{"compound": "orthorhombic lutetium molybdate", "system": "Ce dopant on a Lu site, under the most favorable growth conditions for the defect", "method": "r2SCAN with HSE06 band edges", "formation energy in the +1 charge state with the Fermi level at the valence band maximum [eV]": -2.80, "formation energy in the 0 charge state with the Fermi level at the valence band maximum [eV]": 0.37, "formation energy in the -1 charge state with the Fermi level at the valence band maximum [eV]": 6.12}